Simulation summary

We ran HSE06 on r2SCAN geometries on an In atom (bonded to 6 O at 2.13 to 2.33 Å) (the higher in coupling of 2 such) in a-In-Ga-O (cation ratio In:Ga = 3:1) (defect-free, quenched sample 6) (remark: such values missed their lab check, which had only other elements; a learned potential made the glass) and found that its ¹¹⁵In quadrupolar coupling constant C_Q is -108 MHz.

We ran rev-vdW-DF2 on SiH3SiH2SiH2 adsorbed on Si-terminated MnP-type RhSi(011) (axes b < a < c) precovered with 4.4 CH2CHCH2 per nm² (1.58 nm² cell) (remark: this method missed its lab check on clean surfaces; a bond is so stretched that an adsorbate may be little more than its pieces; the layer rearranges into a higher form than its reference, and a lower one may exist) and found that its energy of formation from SiH₄(g) and H₂(g) is -1.27 eV and its E_ads − E_ads(clean surface), positive if weaker is 0.57 eV.

When the gas-phase oxidative addition Ir(CH2CHCH2)(CO)3 + H2O → IrH(CH2CHCH2)(OH)(CO)3 is calculated with r2SCAN-D4//ωB97X-D3(BJ) (remark: the same calculation in ωB97M-V missed its lab check on transition metals' reaction enthalpies), the molar reaction enthalpy Δ_rH at T = 298 K is 64.4 kJ mol⁻¹.

We ran rev-vdW-DF2 on the band of the antisymmetric C-H stretch of CH3 bonded to N (the higher in wavenumber of 2 such; 6 modes per cell) at the reacting site after the step Ge-O-H* + Hf(NMe2)4 → Ge-O-Hf(NMe2)3* + HNMe2 (earlier: GeCl4 binds at O-H and loses Cl as HCl, then H2O replaces the grafted group's Cl with OH, releasing HCl (three times)) on α-cristobalite SiO2(101) with 4.9 single silanols per nm² (1.6 nm² cell) (remark: such values missed their lab check in r2SCAN+rVV10; the product may have lower forms) and found that its intensity-weighted band centre (harmonic) is 2987 1/cm.

When an O atom (neighbours Ga at 1.89 Å (which has 4 O), In at 2.06 Å (5 O), In at 2.16 Å (6 O)) in amorphous InGaZnO₄ with a low mass density of 5.53 g cm⁻³ (defect-free, quenched sample 6, 1 eV broadening, energy scale calibrated to ZnO's measured peak) is calculated with r2SCAN with half a core hole (remark: such values missed their lab check; a learned potential made the glass), the O K-edge absorption onset at a cross section of 0.25 Mb is 531.56 eV, the absorption-weighted mean photon energy ⟨E⟩ at the O K edge from 528 to 548 eV is 538.52 eV, the energy position of peak 1 of 3 in the O K-edge X-ray absorption near-edge structure is 533.7 eV, the hν at the 2nd of 3 O K-edge absorption maxima is 536.9 eV and the energy of the 3rd of 3 peaks in the O K-edge XAS spectrum is 545.4 eV.

When F on O's site next to Ta on Hf's site in HfZrO4 (space group Pc) (an ordered alloy, in its lowest form at each charge) is calculated with DFT-HSE06 (remark: the pair may not be bound; not checked against measurements), the change in defect formation energy at -1.5% volumetric strain under hydrostatic deformation, charge state +2, Fermi level at the VBM is -27 meV, the change in defect formation energy at +1.5% volumetric strain under hydrostatic deformation, charge state +2, Fermi level at the VBM is 8 meV, the formation energy at -2% (001) biaxial strain relative to the unstrained crystal, charge state +2, Fermi level at the valence band maximum is -22 meV, the formation energy at +2% (001) biaxial strain relative to the unstrained crystal, charge state +2, Fermi level at the valence band maximum is -65 meV, the ΔE^f (q = +2, E_F = E_v, σ ∥ [100], ε = -1%) is 56 meV and the ΔE^f (q = +2, E_F = E_v, σ ∥ [100], ε = +1%) is -60 meV.

We ran r2SCAN+rVV10//rev-vdW-DF2 on the reaction H2* + Br* → HBr* + H* on Al-terminated D023-ZrAl3(110) (remark: not checked against measurements) and found that its reaction energy with each species adsorbed separately is 1.46 eV.

We ran DFT-r2SCAN on a Zn atom (bonded to 4 O; 3.51 Å from the defect) at an O vacancy holding two H (charge 0; as two H on metals; the missing O was bonded to 4 Zn; nearest metals Zn at 1.6 Å, Zn at 2.1 Å, Zn at 2.1 Å, Zn at 2.7 Å and Zn at 3.5 Å) in a-Ga-Zn-O (cation ratio Ga:Zn = 1:5) (remark: such values missed their lab check; a learned potential made the glass; includes a lasting rearrangement of the glass) and found that its electric quadrupole interaction constant C_Q(⁶⁷Zn) is 18.3 MHz and its electric field gradient asymmetry parameter is 0.83.

When the gas-phase proton-transfer reaction SiH₂I₂ + CH₃C(O)OH → SiHI₂OC(CH₃)(O) + H₂ is calculated with ωB97X-D3(BJ), the Δ‡S at 298 K and 1 bar (singlet PES, referenced to separated reactants) is -176.2 J/(mol K) and the change in zero-point energy on going from the free reactants to the singlet transition state is -4.3 kJ mol⁻¹.

When an isolated 0.8 nm thick (10-10) slab of Pd₂Al₃ (space group #164) (7 atomic layers, both faces Al-terminated, 300 K, current along [1-210]) is calculated with DFT-r2SCAN (remark: not checked against measurements), the ballistic Landauer conductance per unit width at μ − E_F = -0.2 eV is 3.84 G₀/nm, the ballistic Landauer conductance per unit width at μ − E_F = -0.1 eV is 4.18 G₀/nm, the ballistic Landauer conductance per unit width at μ − E_F = +0.1 eV is 4.42 G₀/nm and the ballistic Landauer conductance per unit width at μ − E_F = +0.2 eV is 5.51 G₀/nm.

When the short-circuited Ru(0001)/Pca2_1-HfO₂(111)/Ru(0001) heterostructure (6 cation planes thick, hcp Ru strained to fit the film, abrupt single-domain model, polarization counted from cubic fluorite, with 1/2 O added for each outermost cation at its top interface, polarized away from the top interface) is calculated with r2SCAN+rVV10 (remark: the same calculation in HSE06 missed its lab check), the Schottky barrier for electrons Φ_Bn (P away from the contact) is 2.68 eV, the electron SBH at the interface on the head side of the polarization vector is 2.34 eV, the Φ_p (P pointing away from the interface) is 2.24 eV and the hole Schottky barrier height with polarization pointing toward the interface is 2.58 eV.

We ran DFT-r2SCAN on a Zn atom (bonded to 5 O; 3.29 Å from the defect) at interstitial H (charge -1; as a hydroxyl; nearest metals In at 2.5 Å, In at 2.6 Å, Zn at 2.6 Å, Zn at 2.7 Å and Zn at 2.7 Å) in amorphous mixed oxide of indium, gallium and zinc in the atomic proportions 3:1:2 (remark: not checked against measurements; a learned potential made the glass; metals trap two of the electrons, and in HSE06 such forms are almost never as stable as charge +1; includes a lasting rearrangement of the glass; without the cell's charged background, about 0.2 eV higher per unit of positive charge; with the core hole its sign may differ) and found that its initial-state ΔBE(Zn 1s) vs. the Zn mean in the defect-free film is -0.52 eV and its initial-state ΔBE(Zn 1s) vs. the same atom without the defect is -0.10 eV.

We ran DFT-HSE06 on interstitial Sb diffusion in zircon (ZrSiO₄) (path: the lowest for long-range travel along one line, charge +3) (remark: not checked against measurements) and found that its barrier height for migration is 1.88 eV, its ΔV_m (> 0 if the migration barrier rises under compression) is -1.7 Å³, its dE_m/dε for in-plane biaxial strain, (001) plane (ε > 0 in tension) is 8 meV/% and its strain derivative of the migration barrier for uniaxial stress along [100] (tensile strain positive) is 4 meV/%.

When Ga on Al's site next to N on O's site in alpha-Al2O3 (space group R-3c) (in its lowest form at each charge) is calculated with DFT-HSE06 (remark: the spin is unsure; not checked against measurements), the (+/0) donor level above the valence band is 1.31 eV, the d(E_T − E_V)/dp, +1/0 level is -7 meV/GPa and the d[E_C − ε(+1/0)]/dP is 59 meV/GPa.

When an ordered monolayer of the phosphonic acid C8H19O3P (R-PO(OH)2 → RPO3* + H2, R = octyl) on clean NiAl(110) surface (3.46 molecules per nm², 2 per cell) is calculated with optB88-vdW on rev-vdW-DF2 geometries (remark: not checked against measurements; the molecules pull a cation off the surface, and may etch it), the per-molecule reaction energy ΔE_r (from the uncoated surface and gaseous reactant, ΔE_r < 0 favorable) is -3.94 eV.

When the (000-1) face of 4H-SiC with one H on each top C atom, after adsorbing 4.1 HF units per nm² (0.98 nm² cell) is calculated with r2SCAN+rVV10 (remark: a rebuilt layer, which a real surface needn't reach; on the hexagonally stacked one of this polytype's two terraces), the mean Bader charge before modification of surface C bonded to 1 H of the added atoms is -2.54 e, the post-modification mean Bader charge of surface C bound to 1 added H is -1.82 e, the d_bb(C–Si), mean over intact back bonds, before modification, surface C bonded to 1 added H is 1.879 angstrom and the mean C–Si back-bond length after modification, intact back bonds of surface C bonded to 1 added H is 1.867 angstrom.